Simulation summary

## COSn2Ti4 (P-3m1, no. 164)
r2SCAN meta-GGA results
real permittivity ε′ at 633 nm: -0.51
imaginary part of the dielectric constant at a wavelength of 633 nm: 16

## AlCd3Sc4 (P4/mmm, no. 123)
r2SCAN meta-GGA results
mean net atomic charge of Sc from Bader analysis: 1.41 e
mean net atomic charge of Cd from Bader analysis: -1.40 e
mean net atomic charge of Al from Bader analysis: -1.42 e